Simulation summary

* K₂InBiI₆ (R3, #146): PBEsol calculated smallest direct gap 0.914 eV
* CS₂ (P4₂/mnm, #136), at p = 1.5 GPa: HSE06 calculated smallest direct gap 3.411 eV
* Rb₃TcO₄ (I4̄2m, #121), uniaxially strained by -2% along [100]: RS-DDH calculated smallest direct gap 3.722 eV
* HfZr₂Se₆ (P3̄1c, #163): r²SCAN+D3(BJ) calculated smallest direct gap 1.290 eV